First-principles data

## CuZn/Ge(111)
DFT (r2SCAN) results
interface energy per unit area: 0.84 J/m^2

## zinc-blende AlSb(110) grown on chalcopyrite CuInTe2(110), coincidence cell 2
r2SCAN+rVV10 results
interfacial work of separation: 0.63 J/m^2
smallest atom-to-atom distance between the two slabs: 2.32 angstrom
potential step due to the interface dipole: 0.04 eV

## 1L-arsenene contacted by Ag(110)
r2SCAN+rVV10 results
unrelaxed separation energy per unit area: 0.826 J/m^2
interlayer spacing at the contact: 2.426 angstrom
WF of the contact: 4.189 eV
vacuum-level shift ΔE_vac upon sheet adsorption: -0.040 eV

## Pd(111) bonded to Li3PO4(110)
r2SCAN+rVV10 with HSE06 band edges results
n-type Schottky barrier: 5.07 eV

## Ru(0001) bonded to IrO2(101)
r2SCAN+rVV10 results
metal–substrate distance: 1.64 angstrom

## ZnSe/Al0.9375Ga0.0625As on Al0.9375Ga0.0625As(110)
HSE06 with spin–orbit coupling results
remark: this method failed a lab check: barrier for electrons
conduction band offset (second layer relative to the first layer): 0.222 eV

## Sb(0001) bonded to W2B(101)
r2SCAN+rVV10 results
interfacial work of separation: 2.45 J/m^2
adhesion work (no more than twice the surface energy of the metal): 0.60 J/m^2
equilibrium wetting angle θeq: 0 deg
metal–substrate distance: 1.72 angstrom

## Ti3Au/Ge(110)
r2SCAN with HSE06 band edges results
remark: this method failed its lab check
n-type Schottky barrier: 0.59 eV
p-type Schottky barrier: 0.06 eV

## Ta3Y/a-Al2O3
r2SCAN with HSE06 band edges results
remark: a learned potential made the glass; doubtful
p-type Schottky barrier: 4.937 eV

## orthorhombic Ru2Si(010) grown on orthorhombic Si2N2O(110)
r2SCAN+rVV10 results
shortest nearest-neighbour distance across the interface: 1.79 angstrom
interfacial dipole shift: -0.30 eV

## V3Pt on GaN(10-10)
DFT (r2SCAN) results
interface energy per unit area: 1.85 J/m^2

## a-ScO1.09N0.27/SiGe interface
r2SCAN with hybrid band edges results
remark: a learned potential made the glass; this method failed its lab check
electron tunneling barrier: 1.619 eV
hole tunneling barrier: 1.759 eV

## AuIn2/SiGe(001)
r2SCAN with HSE06 band edges results
remark: this method failed its lab check
n-type Schottky barrier: 0.80 eV
p-type Schottky barrier: 0.23 eV

## cubic K2Pt(111) covered by tetragonal HfO2(100)
r2SCAN+rVV10 with HSE06 band edges results
valence band offset (film relative to the substrate): -2.21 eV
conduction band offset (film relative to the substrate): 2.27 eV

## orthorhombic Ti3B4(001)/cubic Na2S(110) contact
r2SCAN+rVV10 with HSE06 band edges results
remark: this method failed a lab check: a barrier's change between two metals on one substrate
n-type Schottky barrier: 0.44 eV
p-type Schottky barrier: 3.14 eV

## Pm-3m HfIr3(110) on Cm ScAl3N4(010) [wurtzite (11-20)]
r2SCAN+rVV10 with HSE06 band edges results
remark: this method failed a lab check: a barrier's change between two metals on one substrate
n-type Schottky barrier: 2.52 eV
p-type Schottky barrier: 2.52 eV

## amorphous Si0.6Zn0.4O1.6 on monolayer WSe2
dielectric-dependent PBE0 results
remark: a learned potential made the glass; this method failed its lab check
calculated electronic band gap of the insulating layer: 7.018 eV

## I-42d CuGaTe2(110) on F-43m InP(110)
r2SCAN+rVV10 results
interfacial work of separation: 1.34 J/m^2
smallest atom-to-atom distance between the two slabs: 2.22 angstrom
potential step due to the interface dipole: 0.01 eV

## ZrSSe/PtSe2 vdW heterojunction
HSE06 with r2SCAN's spin-orbit shift results
calculated bandgap of the bottom layer: 1.741 eV
calculated bandgap of the top layer: 1.376 eV

## orthorhombic YGe(001) grown on orthorhombic SrBi2Ta2O9(100)
r2SCAN+rVV10 results
shortest nearest-neighbour distance across the interface: 2.08 angstrom
interfacial dipole shift: -2.24 eV

## crystalline Ir3Ta/a-ZrO2, with 4.5 O/nm² at the interface
DFT (r2SCAN) results
remark: a learned potential made the glass
separated-electrode WF: 5.629 eV
unrelaxed interfacial separation energy per unit area: 3.149 J/m^2

## cubic PtSn2(110) grown on trigonal PtSe2(0001)
r2SCAN+rVV10 results
interfacial work of separation: 0.54 J/m^2
shortest nearest-neighbour distance across the interface: 2.56 angstrom
contact potential difference (CPD): -0.37 eV

## HfSi2 on 6H-SiC(0001)
DFT (r2SCAN) results
interface energy per unit area: 1.69 J/m^2

## hexagonal Ti(0001)/zinc-blende AlSb(111)B contact
r2SCAN+rVV10 with HSE06 band edges results
remark: this method failed a lab check: a barrier's change between two metals on one substrate
n-type Schottky barrier: 1.35 eV
p-type Schottky barrier: 0.20 eV
measured: Ti on AlSb: Schottky barrier for holes 0.53 eV (p-type)